DFT results

compound & symmetry & functional & ρ$_{calc}$ [g/cm3] & energy relative to competing phases [meV/atom] & cohesive energy [eV per atom] & experimental value \\
\hline
NaBiTi2O6 & P4mm & r²SCAN & 5.58 & 14 & 5.61 & Na0.5Bi0.5TiO3 (alloy, rhombohedral perovskite, R3c): density 6.01 g/cm³ (ceramic, X-ray density, powder XRD Rietveld) \\